Calculated properties

Crystal, Symmetry, Case, experiment, Method, Remark, Hole mass (harmonic mean over directions) [m_e]
tetragonal Ge5SnN8, "I-4, tetragonal", -, -, r²SCAN, doubtful, 1.555
hexagonal YAlO3, -, -, -, r²SCAN, -, 1.222
tetragonal MgAl2ZrO6, "P4/mmm, tetragonal", -, -, r²SCAN, doubtful, 0.879
Hf2ZrTiO8, P-42m, +0.75% uniaxial strain along [100], -, GGA-PBEsol, doubtful, 2.352
rhombohedral Ag2TaNbO6, "R3, rhombohedral", "(0001) biaxial strain, ε = +3.6%", -, TPSS, doubtful, 2.803
tetragonal CdSc2S4, "I-4, tetragonal", -, -, LDA, -, 2.168
cubic TiO2, "Fm-3m, cubic", -, "TiO2 (anatase, I41/amd): hole mass 0.8 m_e (298 K)", rSCAN, -, 0.572
monoclinic GeSi2N4, "Pm, monoclinic", "(100) biaxial strain, ε = -3%", -, RPBE, doubtful, 8.899
TaNb5N6, Cm, -, -, r²SCAN, doubtful, 0.853
Ba2SrTi3O9, Cmmm, -, -, AM05, doubtful, 1.116
trigonal Hf4S7Se, "P3m1, trigonal", "(0001) biaxial strain, ε = -0.75%", -, LDA, -, 0.604
hexagonal AlB5N6, "P-62m, hexagonal", -, -, LDA, -, 0.878